r²SCAN gives the bcc Mo(110)/O (55.2 atoms/nm²)/bcc Mo(110) interface (sequence from the lowest layer up, close-packed atomic rows parallel to each other) (remark: an idealized interface; a lower structure may exist) a net areal charge of the O from Bader (QTAIM) partitioning of -60.7 e/nm².
r²SCAN predicts that 3.5 O/nm² at the interface of two hcp Ru(10-10) crystals (sequence from the lowest layer up, close-packed atomic rows parallel to each other) (remark: an idealized interface) has a net areal charge of the O from Bader (QTAIM) partitioning of -3.0 e/nm².